Simulation summary

rhombohedral HfNiO3 in R-3 by DFT-PBE => elastic stiffness coefficient c44 67.59 GPa, highest spin moment of any atom 1.572 μ_B, Hill-averaged Poisson ratio 0.321, speed of sound (longitudinal, polycrystalline) 5.481 km s⁻¹, transverse elastic wave velocity in the polycrystal 2.816 km s⁻¹, Debye temperature from elastic wave velocities 415.7 K
Cd2AsI in R3m by optB88-vdW (remark: doubtful) => elastic stiffness coefficient c44 4.92 GPa, Hill-averaged Poisson ratio 0.364
tetragonal AgPtZr2 in P4/mmm by PET-OMat-S (machine-learned potential) => elastic stiffness coefficient c44 27.43 GPa, Hill-averaged Poisson ratio 0.439
AlGaN2 in P4/mmm by SevenNet-l3i5 (machine-learned potential) => elastic stiffness coefficient c44 205.4 GPa, Hill-averaged Poisson ratio 0.288, speed of sound (longitudinal, polycrystalline) 8.494 km s⁻¹, transverse elastic wave velocity in the polycrystal 4.636 km s⁻¹, Debye temperature from elastic wave velocities 736.8 K